compound	space group	theory	remark	result
C8H11N3O4	P21	r2SCAN+rVV10	-	elastic stiffness C44 6.8 GPa; elastic stiffness C55 4.2 GPa; elastic stiffness C66 31.3 GPa; elastic stiffness C15 0.7 GPa; elastic stiffness C25 1.8 GPa; elastic stiffness C35 -1.4 GPa
orthorhombic SbTe3	Pmmm	r2SCAN+rVV10	elastically unstable	elastic stiffness C44 -4.6 GPa; elastic stiffness C55 7.0 GPa; elastic stiffness C66 5.4 GPa
TiWCo4	F-43m	r2SCAN meta-GGA	-	elastic stiffness C11 308 GPa; elastic stiffness C12 183 GPa; elastic stiffness C44 133 GPa
monoclinic Ta2V2C3	C2/m	r2SCAN meta-GGA	-	elastic stiffness C11 415 GPa; elastic stiffness C12 165 GPa; elastic stiffness C13 186 GPa; elastic stiffness C22 513 GPa; elastic stiffness C23 91.5 GPa; elastic stiffness C33 430 GPa
Ag2SiSe3	Cmc21	r2SCAN+rVV10	-	elastic stiffness C11 46.7 GPa; elastic stiffness C12 45.6 GPa; elastic stiffness C13 32.1 GPa; elastic stiffness C22 83.8 GPa; elastic stiffness C23 48.9 GPa; elastic stiffness C33 77.9 GPa
SrPt3Al5	Cmcm	r2SCAN meta-GGA	-	elastic stiffness C11 168 GPa; elastic stiffness C12 77.7 GPa; elastic stiffness C13 87.6 GPa; elastic stiffness C22 233 GPa; elastic stiffness C23 64.4 GPa; elastic stiffness C33 162 GPa
tetragonal Zr2TiGa2	P4/mbm	r2SCAN meta-GGA	-	elastic stiffness C11 209 GPa; elastic stiffness C12 66.1 GPa; elastic stiffness C13 86.7 GPa; elastic stiffness C33 173 GPa; elastic stiffness C44 105 GPa; elastic stiffness C66 86.2 GPa
monoclinic Sc4AsP2S	P2/m	r2SCAN meta-GGA	-	elastic stiffness C44 81.7 GPa; elastic stiffness C55 82.1 GPa; elastic stiffness C66 70.8 GPa; elastic stiffness C15 -17.7 GPa; elastic stiffness C25 17.1 GPa; elastic stiffness C35 -0.1 GPa
orthorhombic V6Mo5Ru	Immm	r2SCAN meta-GGA	-	elastic stiffness C11 362 GPa; elastic stiffness C12 150 GPa; elastic stiffness C13 222 GPa; elastic stiffness C22 437 GPa; elastic stiffness C23 148 GPa; elastic stiffness C33 368 GPa
tetragonal HfPd4Al5	P4/mmm	r2SCAN meta-GGA	-	elastic stiffness C11 208 GPa; elastic stiffness C12 125 GPa; elastic stiffness C13 136 GPa; elastic stiffness C33 194 GPa; elastic stiffness C44 97.6 GPa; elastic stiffness C66 82.7 GPa
orthorhombic C12H8Br2O	Ccc2	r2SCAN+rVV10	-	elastic stiffness C44 2.8 GPa; elastic stiffness C55 7.3 GPa; elastic stiffness C66 3.4 GPa
triclinic Se2S	P1	r2SCAN+rVV10	-	elastic stiffness C45 1.3 GPa; elastic stiffness C46 1.0 GPa; elastic stiffness C56 2.1 GPa
monoclinic Ca2LaCo4Ga2	C2/m	r2SCAN meta-GGA	-	elastic stiffness C11 96.1 GPa; elastic stiffness C12 30.4 GPa; elastic stiffness C13 42.8 GPa; elastic stiffness C22 140 GPa; elastic stiffness C23 52.0 GPa; elastic stiffness C33 131 GPa
rhombohedral Mn3GeO6	R3	r2SCAN+U	-	elastic stiffness C15 -7.1 GPa
monoclinic Mg3Se2S	Cc	r2SCAN+rVV10	-	elastic stiffness C46 -8.3 GPa
rhombohedral Mn2FeNbO6	R3	r2SCAN+U	-	elastic stiffness C15 0.8 GPa